Computed values

Compound, Symmetry, Theory, Theoretical min. direct gap [eV], Theoretical band gap including spin-orbit coupling [eV]
BaSO3, P21/m, DFT-HSE06, 5.87, 5.85
TlAlV₂O₈, C2/m, DFT-r2SCAN, 2.67, 2.51